InMoSbO6 [P42nm] by r2SCAN => mass-specific isochoric heat capacity at 298 K 0.395 J/g·K
Nb3LiO8 [P21/c], at 300 kelvin by r2SCAN => median mean free path of heat-carrying phonons 24 nm, median velocity of the phonons responsible for heat conduction 3.0 km/s, median relaxation time of heat-carrying phonons 6.6 ps
SrCaFe(PO4)2 [P-1] by r2SCAN+U => Sr a-axis RMS displacement at 298 K 0.109 Å, root-mean-square displacement of strontium atoms along b at 298 K 0.096 Å, root-mean-square displacement of strontium along the c axis at 298 K 0.087 Å, Ca a-axis RMS displacement at 298 K 0.095 Å, root-mean-square displacement of calcium atoms along b at 298 K 0.085 Å, root-mean-square displacement of calcium along the c axis at 298 K 0.084 Å
Na2TeO3 [P21/c] by r2SCAN => highest infrared-active longitudinal optical mode frequency 745 cm^-1
Ca2P2Se6 [P21/c], at 600 kelvin by r2SCAN => third- to second-order force ratio F_3/F_2 in percent at classical thermal displacements 25, percent 4-phonon contribution to τ⁻¹ of heat-carrying phonons 23, coherence contribution to lattice thermal conductivity in percent 39
Ni2TiMgSb2 [I-42d], at 600 kelvin by r2SCAN => ω at 50% κ_ph accumulation 72 cm^-1, ω at 90% κ_ph accumulation 116 cm^-1
Al2AuCuTe4 [I-4], p-type transport by r2SCAN+SOC => S (300 K, doping 1e+18 cm⁻³) 453 μV K⁻¹, S (300 K, doping 1e+19 cm⁻³) 266 μV K⁻¹, S (300 K, doping 1e+20 cm⁻³) 113 μV K⁻¹, S (300 K, doping 1e+21 cm⁻³) 40 μV K⁻¹
ordered GeSe0.5S0.5 [Pmc21] by r2SCAN => Kurtz–Perry effective second-harmonic generation coefficient d_KP 21.3 pm/V, maximum SHG coefficient d for parallel pump and harmonic polarizations 52.3 pm/V, Miller δ 0.017 pm/V
ScRbO2 [P63/mmc], at 300 kelvin by r2SCAN => frequency ω at which the normalized cumulative κ_L of 100 nm grains reaches 50% 125 cm^-1, frequency ω at which the normalized cumulative κ_L of 100 nm grains reaches 90% 298 cm^-1
NaLa6OsI12 [R-3] by r2SCAN+rVV10 => average on-site harmonic force constant for sodium 26 N/m, average on-site harmonic force constant for lanthanum 104 N/m, average on-site harmonic force constant for osmium 140 N/m, average on-site harmonic force constant for iodine 44 N/m
chalcopyrite MgSiAs2 by r2SCAN => average linear CTE at 100 K 0.9 ppm/K, average linear CTE at 200 K 3.8 ppm/K, average linear CTE at 300 K 5.0 ppm/K, average linear CTE at 400 K 5.5 ppm/K, average linear CTE at 500 K 5.7 ppm/K, average linear CTE at 700 K 5.9 ppm/K
ZnFeF5·2H2O [Imma] by r2SCAN+U and HSE06 => ε_∞ 2.28, ionic part of the relative permittivity 5.59, refractive index 1.51, birefringence Δn 0.030, sub-gap reflectivity R 0.041, high-frequency polarizability α_∞ 9.30 Å³ per formula unit